Simulation summary

CsRb2YI6 (space group R3) by DFT-PBEsol -> stiffness matrix element C33 8.63 GPa, stiffness matrix element C44 3.91 GPa, VRH Poisson's ratio 0.369, longitudinal acoustic velocity (polycrystalline average) 1.861 km s⁻¹, transverse elastic wave velocity in the polycrystal 0.849 km s⁻¹, elastic Debye temperature θD 76.37 K
Rb5AuO2Te (space group P4/mmm) by DFT-PBEsol -> stiffness matrix element C33 53.42 GPa, stiffness matrix element C44 6.65 GPa, VRH Poisson's ratio 0.302, longitudinal acoustic velocity (polycrystalline average) 2.864 km s⁻¹, transverse elastic wave velocity in the polycrystal 1.524 km s⁻¹, elastic Debye temperature θD 157.9 K
Cs2SrS2O8 (space group R-3m) by DFT-PBEsol -> stiffness matrix element C33 32.98 GPa, stiffness matrix element C44 20.07 GPa, VRH Poisson's ratio 0.362, longitudinal acoustic velocity (polycrystalline average) 3.096 km s⁻¹, transverse elastic wave velocity in the polycrystal 1.440 km s⁻¹, elastic Debye temperature θD 190.2 K
ZrGeO4 (space group I41/amd) by DFT-PBEsol -> stiffness matrix element C33 436.3 GPa, stiffness matrix element C44 85.92 GPa, VRH Poisson's ratio 0.319, longitudinal acoustic velocity (polycrystalline average) 7.690 km s⁻¹, transverse elastic wave velocity in the polycrystal 3.964 km s⁻¹, elastic Debye temperature θD 581.4 K
BaCuAs (space group P-6m2) by hybrid DFT (HSE06) -> stiffness matrix element C33 100.3 GPa, stiffness matrix element C44 29.08 GPa, VRH Poisson's ratio 0.222, longitudinal acoustic velocity (polycrystalline average) 4.116 km s⁻¹, transverse elastic wave velocity in the polycrystal 2.461 km s⁻¹, elastic Debye temperature θD 276.4 K
Ti2V2Au (space group I4/mmm) by DFT-PBEsol -> stiffness matrix element C33 193.3 GPa, stiffness matrix element C44 47.35 GPa, direction-averaged ωp 3.937 eV, ħω_p,ab 4.310 eV, ħω_p,c 3.058 eV, ρ × λ (directional average) 9.709 10⁻¹⁶ Ω m²
Ag2CuVTe4 (space group P-42m) by DFT-PBEsol -> stiffness matrix element C33 47.96 GPa, stiffness matrix element C44 11.06 GPa, VRH Poisson's ratio 0.299, longitudinal acoustic velocity (polycrystalline average) 2.579 km s⁻¹, transverse elastic wave velocity in the polycrystal 1.380 km s⁻¹, elastic Debye temperature θD 150.3 K
Rb5KO2Te (space group P4/mmm) by DFT-PBEsol -> stiffness matrix element C33 26.27 GPa, stiffness matrix element C44 4.02 GPa, VRH Poisson's ratio 0.344, longitudinal acoustic velocity (polycrystalline average) 2.867 km s⁻¹, transverse elastic wave velocity in the polycrystal 1.399 km s⁻¹, elastic Debye temperature θD 140.2 K
Y2CuAgC (space group P4/mmm) by hybrid DFT (HSE06) -> stiffness matrix element C33 183.1 GPa, stiffness matrix element C44 28.08 GPa, VRH Poisson's ratio 0.311, longitudinal acoustic velocity (polycrystalline average) 4.803 km s⁻¹, transverse elastic wave velocity in the polycrystal 2.517 km s⁻¹, elastic Debye temperature θD 313.5 K
Zr4SiSn (space group I422) by DFT-PBEsol -> stiffness matrix element C33 241.3 GPa, stiffness matrix element C44 101.5 GPa, direction-averaged ωp 3.248 eV, ħω_p,ab 2.749 eV, ħω_p,c 4.065 eV, ρ × λ (directional average) 20.96 10⁻¹⁶ Ω m²
NaGaSiO4 (space group I-4) by DFT (LDA) -> stiffness matrix element C33 46.06 GPa, stiffness matrix element C44 33.95 GPa, VRH Poisson's ratio 0.310, longitudinal acoustic velocity (polycrystalline average) 4.859 km s⁻¹, transverse elastic wave velocity in the polycrystal 2.551 km s⁻¹, elastic Debye temperature θD 363.4 K
Zr3Nb2TiN6 (space group P3m1) by DFT-PBEsol -> stiffness matrix element C33 582.0 GPa, stiffness matrix element C44 125.8 GPa, VRH Poisson's ratio 0.264, longitudinal acoustic velocity (polycrystalline average) 8.207 km s⁻¹, transverse elastic wave velocity in the polycrystal 4.648 km s⁻¹, elastic Debye temperature θD 693.8 K
Ba2ZnAgN (space group P4/mmm) by DFT-PBEsol -> stiffness matrix element C33 93.90 GPa, stiffness matrix element C44 24.18 GPa, direction-averaged ωp 4.633 eV, ħω_p,ab 3.882 eV, ħω_p,c 5.851 eV, ρ × λ (directional average) 13.92 10⁻¹⁶ Ω m²
LaHI2 (space group P63/mmc) by optB88-vdW -> stiffness matrix element C33 30.30 GPa, stiffness matrix element C44 7.76 GPa, VRH Poisson's ratio 0.250
Ti4Cr (space group I4/m) by DFT-PBEsol -> stiffness matrix element C33 237.1 GPa, stiffness matrix element C44 34.48 GPa, VRH Poisson's ratio 0.356, longitudinal acoustic velocity (polycrystalline average) 5.841 km s⁻¹, transverse elastic wave velocity in the polycrystal 2.760 km s⁻¹, elastic Debye temperature θD 371.6 K
YScIn2N4 (space group P4mm) by DFT-PBEsol -> stiffness matrix element C33 297.5 GPa, stiffness matrix element C44 119.4 GPa, VRH Poisson's ratio 0.247, longitudinal acoustic velocity (polycrystalline average) 6.868 km s⁻¹, transverse elastic wave velocity in the polycrystal 3.981 km s⁻¹, elastic Debye temperature θD 563.8 K
Ca2Pd3Ag (space group R-3m) by DFT-PBEsol -> stiffness matrix element C33 171.4 GPa, stiffness matrix element C44 35.29 GPa, direction-averaged ωp 4.346 eV, ħω_p,ab 4.258 eV, ħω_p,c 4.519 eV, ρ × λ (directional average) 15.48 10⁻¹⁶ Ω m²
TiPt2S2Se4 (space group P3m1) by HSE06+D3(BJ) -> stiffness matrix element C33 49.17 GPa, stiffness matrix element C44 33.15 GPa, VRH Poisson's ratio 0.227
BaNi2Si2N (space group I4/mmm) by DFT-PBEsol -> stiffness matrix element C33 252.6 GPa, stiffness matrix element C44 60.64 GPa, VRH Poisson's ratio 0.313, longitudinal acoustic velocity (polycrystalline average) 5.855 km s⁻¹, transverse elastic wave velocity in the polycrystal 3.056 km s⁻¹, elastic Debye temperature θD 411.0 K
Ca2Rh3P (space group R-3m) by DFT-PBEsol -> stiffness matrix element C33 232.3 GPa, stiffness matrix element C44 36.50 GPa, direction-averaged ωp 3.904 eV, ħω_p,ab 3.531 eV, ħω_p,c 4.558 eV, ρ × λ (directional average) 14.98 10⁻¹⁶ Ω m²
YPd2As2 (space group P-3m1) by hybrid DFT (HSE06) -> stiffness matrix element C33 154.8 GPa, stiffness matrix element C44 37.98 GPa, VRH Poisson's ratio 0.344, longitudinal acoustic velocity (polycrystalline average) 4.513 km s⁻¹, transverse elastic wave velocity in the polycrystal 2.199 km s⁻¹, elastic Debye temperature θD 273.4 K
AlBNAs (space group R3m) by DFT-PBEsol -> stiffness matrix element C33 349.0 GPa, stiffness matrix element C44 70.75 GPa, VRH Poisson's ratio 0.225, longitudinal acoustic velocity (polycrystalline average) 8.272 km s⁻¹, transverse elastic wave velocity in the polycrystal 4.931 km s⁻¹, elastic Debye temperature θD 702.1 K
Ca2PtAu3 (space group R-3m) by DFT-PBEsol -> stiffness matrix element C33 194.1 GPa, stiffness matrix element C44 44.98 GPa, direction-averaged ωp 4.334 eV, ħω_p,ab 4.648 eV, ħω_p,c 3.625 eV, ρ × λ (directional average) 16.21 10⁻¹⁶ Ω m²
LaY4Au (space group P4/mmm) by DFT-PBEsol -> stiffness matrix element C33 50.30 GPa, stiffness matrix element C44 33.30 GPa, direction-averaged ωp 3.385 eV, ħω_p,ab 3.553 eV, ħω_p,c 3.022 eV, ρ × λ (directional average) 14.00 10⁻¹⁶ Ω m²